Simulation summary

| Crystal | Space group | System | Theory | Remark | Magnetic moment per atom [μB/atom] | lab value |
|---|---|---|---|---|---|---|
| Co | P6/mmm, No. 191 | - | PBEsol+SOC | - | 1.61 | Co (P63/mmc): saturation moment per atom = 1.72 μB (from saturation magnetisation) |
| Sc₂Fe₃Al(101̄0) | P6₃/mmc, No. 194 | thickness t = 12.9 Å | HSE06 | - | 0.93 | - |
| Na2AuCoO4 | Amm2 | (010) surface, 3.6 Å film | r²SCAN | not the ground state | 0.25 | - |
| double perovskite Ca₂FeReO₆(010) | - | thickness t = 5.5 Å | PBEsol | - | 0.30 | - |
| IrRh₂Co₄(100) | C2/m, No. 12 | thickness t = 12.7 Å | r²SCAN | - | 1.43 | - |
| La6Mn2InGaS14 | P3 | - | r²SCAN | not the ground state | 0.42 | - |
| Ca₂Cr₃O₈(110) | C2/m, No. 12 | thickness t = 15.3 Å | r²SCAN | - | 0.46 | - |
| Fe₅Pt₂Pd₂Ni | P4mm, No. 99 | - | HSE12 | - | 1.86 | - |